Calculated properties

r2SCAN gives interstitial Si in EuNiIn5 in P4/mmm (remark: with the framework broken) a binding energy of a single interstitial Si atom of -0.85 eV.
r2SCAN predicts that interstitial Si in α-Si3N4 in P31c has a binding energy of a single interstitial Si atom of -6.20 eV, a partial atomic volume of a single added Si atom of 7.5 Å³ and a ΔM_tot of the cell on adding one Si atom of 2 μB.
r2SCAN gives interstitial Si in Zr2Si in I4/mcm a binding energy of a single interstitial Si atom of -2.63 eV, a partial atomic volume of a single added Si atom of 22.2 Å³ and a ΔM_tot of the cell on adding one Si atom of 0.00 μB.
r2SCAN+rVV10 gives the Si interstitial (Si_i) in tetragonal HgCdTe2 in P-4m2, No. 115 a binding energy of a single interstitial Si atom of -2.41 eV, a partial atomic volume of a single added Si atom of 32.5 Å³ and a ΔM_tot of the cell on adding one Si atom of 0.00 μB.
r2SCAN predicts that the Si interstitial (Si_i) in monoclinic Ca4Ni3(CN)2C in C2/m, No. 12 has a binding energy of a single interstitial Si atom of -0.92 eV, a partial atomic volume of a single added Si atom of 10.2 Å³ and a ΔM_tot of the cell on adding one Si atom of 0.00 μB.
r2SCAN gives interstitial Si in ScHf3N2 in P-3m1 a binding energy of a single interstitial Si atom of -0.48 eV, a partial atomic volume of a single added Si atom of 17.7 Å³ and a ΔM_tot of the cell on adding one Si atom of 0.65 μB.
r2SCAN gives interstitial Si in CoNi7Si8 in P-1 (remark: with one Ni atom pushed out of its site, with the framework broken) a binding energy of a single interstitial Si atom of -2.48 eV.
r2SCAN predicts that the Si interstitial (Si_i) in orthorhombic ZrTi4N6 in Cmcm, No. 63 has a binding energy of a single interstitial Si atom of -0.44 eV, a partial atomic volume of a single added Si atom of 9.9 Å³ and a ΔM_tot of the cell on adding one Si atom of 0.00 μB.
r2SCAN predicts that the Si self-interstitial (Si_i) in γ-dicalcium silicate in Pnma, No. 62 has a binding energy of a single interstitial Si atom of -4.95 eV, a partial atomic volume of a single added Si atom of 16.1 Å³ and a ΔM_tot of the cell on adding one Si atom of 0.00 μB.
r2SCAN gives the Si self-interstitial (Si_i) in orthorhombic Ti2GeSi3 in Pmmn, No. 59 a binding energy of a single interstitial Si atom of -4.29 eV, a partial atomic volume of a single added Si atom of 20.3 Å³ and a ΔM_tot of the cell on adding one Si atom of 0.00 μB.
r2SCAN predicts that interstitial Si in Ti4MoC4 in I4/m has a binding energy of a single interstitial Si atom of -1.80 eV, a partial atomic volume of a single added Si atom of 12.7 Å³ and a ΔM_tot of the cell on adding one Si atom of 0.00 μB.
r2SCAN predicts that the Si self-interstitial (Si_i) in monoclinic Ti4GeSi3 in P21/m, No. 11 has a binding energy of a single interstitial Si atom of -3.60 eV, a partial atomic volume of a single added Si atom of 17.6 Å³ and a ΔM_tot of the cell on adding one Si atom of 0.00 μB.
r2SCAN predicts that interstitial Si in Nb3C in Pmmn (remark: with one C atom pushed out of its site, with the framework broken) has a binding energy of a single interstitial Si atom of -2.28 eV.
r2SCAN gives interstitial Si in Pd9Si2 in Pnma a binding energy of a single interstitial Si atom of 1.57 eV, a partial atomic volume of a single added Si atom of 13.9 Å³ and a ΔM_tot of the cell on adding one Si atom of 0.00 μB.
r2SCAN predicts that the Si interstitial (Si_i) in orthorhombic perovskite strontium hafnate in Pnma, No. 62 (remark: for that concentration alone) has a binding energy of a single interstitial Si atom of -6.71 eV.
r2SCAN predicts that the Si interstitial (Si_i) in orthorhombic Sc2Zn3Ga3 in Pmmm, No. 47 (remark: with one Zn atom pushed out of its site, with the framework broken) has a binding energy of a single interstitial Si atom of 0.12 eV.
r2SCAN gives the Si interstitial (Si_i) in Zr2AlC MAX phase a binding energy of a single interstitial Si atom of 1.53 eV, a partial atomic volume of a single added Si atom of 1.0 Å³ and a ΔM_tot of the cell on adding one Si atom of 0.00 μB.
r2SCAN+U gives the Si interstitial (Si_i) in cubic Ba2NiUO6 in Fm-3m, No. 225 a binding energy of a single interstitial Si atom of 0.95 eV, a partial atomic volume of a single added Si atom of 30.4 Å³ and a ΔM_tot of the cell on adding one Si atom of 2 μB.
r2SCAN gives the Si interstitial (Si_i) in orthorhombic Zr4N in Cmce, No. 64 a binding energy of a single interstitial Si atom of 0.05 eV, a partial atomic volume of a single added Si atom of 20.1 Å³ and a ΔM_tot of the cell on adding one Si atom of 0.00 μB.
r2SCAN gives interstitial Si in Mg2Pt6B in P4/mmm a binding energy of a single interstitial Si atom of 0.80 eV, a partial atomic volume of a single added Si atom of 29.6 Å³ and a ΔM_tot of the cell on adding one Si atom of 0.00 μB.
r2SCAN predicts that the Si self-interstitial (Si_i) in delta-strontium metasilicate has a binding energy of a single interstitial Si atom of -4.56 eV, a partial atomic volume of a single added Si atom of 21.6 Å³ and a ΔM_tot of the cell on adding one Si atom of 0.00 μB.
r2SCAN predicts that the Si interstitial (Si_i) in cubic FeNi7 in Fm-3m, No. 225 (remark: with the framework broken) has a binding energy of a single interstitial Si atom of -2.47 eV.
r2SCAN+U gives the Si interstitial (Si_i) in triclinic HoY3Fe4Ge8O28 in P1, No. 1 (remark: with the framework broken) a binding energy of a single interstitial Si atom of 2.23 eV.
r2SCAN+rVV10 gives the Si interstitial (Si_i) in monoclinic Hg2ZnTe3 in Cc, No. 9 (remark: with the framework broken) a binding energy of a single interstitial Si atom of -2.25 eV.